Simulation summary

At the HSE06 level, a pair made of a C-on-O substitution and a B-on-Si substitution in alpha-quartz silica (charge -1, spin 1, about C1 symmetry, nucleus: O with 2 Si at 1.60 to 1.64 Å, 2.84 Å from the atom with the most spin) shows a principal ¹⁷O hyperfine value (smallest in size) of -1.13 MHz, a principal ¹⁷O hyperfine value (middle in size) of -2.11 MHz, a principal ¹⁷O hyperfine value (largest in size) of -7.83 MHz and a core-polarization part of the isotropic ¹⁷O hyperfine coupling of 1.83 MHz.

At the HSE06 level, a Ga-site vacancy in monoclinic gallium oxide (charge 0, spin 1/2, on the Ga site with 4 O at a mean 1.84 Å, about C1 symmetry, nucleus: O with 1 O at 1.31 Å and 1 Ga at 2.20 Å, with the most spin) (remark: this charge is never the stable one) shows a principal ¹⁷O hyperfine value (smallest in size) of 48.0 MHz, a principal ¹⁷O hyperfine value (middle in size) of 51.8 MHz, a principal ¹⁷O hyperfine value (largest in size) of -256 MHz and a core-polarization part of the isotropic ¹⁷O hyperfine coupling of 85.0 MHz.

According to HSE06, a Fe interstitial in baddeleyite-type hafnium oxide (charge +1, spin 3/2, about Ci symmetry, nucleus: O with 1 Fe at 2.01 Å and 3 Hf at 2.09 to 2.18 Å, 2.01 Å from the atom with the most spin, mean of 2 alike) has a principal ¹⁷O hyperfine value (smallest in size) of -7.40 MHz, a principal ¹⁷O hyperfine value (middle in size) of -8.47 MHz, a principal ¹⁷O hyperfine value (largest in size) of -13.7 MHz and a core-polarization part of the isotropic ¹⁷O hyperfine coupling of 1.84 MHz.

According to HSE06, an In-site vacancy in monoclinic IGZO [No. 10] (Ga and Zn ordered in rows, charge 0, spin 1/2, on the In site with 6 O at a mean 2.19 Å, about C1 symmetry, nucleus: O with 1 O at 1.31 Å and 1 In at 2.41 Å, part of the defect and with the most spin) (remark: the state is in doubt) has a principal ¹⁷O hyperfine value (smallest in size) of 35.8 MHz, a principal ¹⁷O hyperfine value (middle in size) of 40.6 MHz, a principal ¹⁷O hyperfine value (largest in size) of -224 MHz and a core-polarization part of the isotropic ¹⁷O hyperfine coupling of 72.9 MHz.

At the HSE06 level, a pair made of a H interstitial and a F-on-O substitution in sapphire (alumina) (charge -1, spin 1/2, about C1 symmetry, nucleus: O with 4 Al at 1.84 to 2.13 Å, 2.13 Å from the atom with the most spin) (remark: this charge is never the stable one) shows a principal ¹⁷O hyperfine value (smallest in size) of -74.4 MHz, a principal ¹⁷O hyperfine value (middle in size) of -74.5 MHz, a principal ¹⁷O hyperfine value (largest in size) of -92.8 MHz and a core-polarization part of the isotropic ¹⁷O hyperfine coupling of 3.42 MHz.

At the HSE06 level, a pair made of a native O interstitial and a native O interstitial in monoclinic HZO [No. 7] (polar orthorhombic phase, Hf and Zr in alternate (001) planes, charge -1, spin 1/2, about C1 symmetry, nucleus: O with 1 O at 1.43 Å, 1 Hf at 2.09 Å and 2 Zr at 2.14 to 2.82 Å, part of the defect, 2.75 Å from the atom with the most spin) (remark: this charge is never the stable one) shows a principal ¹⁷O hyperfine value (smallest in size) of 0.28 MHz, a principal ¹⁷O hyperfine value (middle in size) of 0.93 MHz, a principal ¹⁷O hyperfine value (largest in size) of 1.16 MHz and a core-polarization part of the isotropic ¹⁷O hyperfine coupling of -0.08 MHz.

At the HSE06 level, an O-site vacancy in hexagonal lanthanum oxide [No. 164] (charge +1, spin 1/2, on the O site with 6 La at a mean 2.73 Å, about D3d symmetry, nucleus: O with 6 La at 2.69 to 2.76 Å, 5.11 Å from the atom with the most spin, mean of 2 alike) shows a principal ¹⁷O hyperfine value (smallest in size) of -0.45 MHz, a principal ¹⁷O hyperfine value (middle in size) of -0.45 MHz, a principal ¹⁷O hyperfine value (largest in size) of -0.66 MHz and a core-polarization part of the isotropic ¹⁷O hyperfine coupling of -0.03 MHz.

According to HSE06, a Zn-site vacancy in zinc oxide (charge 0, spin 1, about Cs symmetry, nucleus: O with 3 Zn at 1.89 to 1.90 Å, 3.51 Å from the atom with the most spin) has a principal ¹⁷O hyperfine value (smallest in size) of 0.25 MHz, a principal ¹⁷O hyperfine value (middle in size) of -0.62 MHz, a principal ¹⁷O hyperfine value (largest in size) of -10.4 MHz and a core-polarization part of the isotropic ¹⁷O hyperfine coupling of 3.22 MHz.